First-principles data

formula, symmetry, case, theory, surface energy per unit area [J/m²]
In4Hg2Rb, I4/mmm, (310) face, r2SCAN+rVV10, 0.38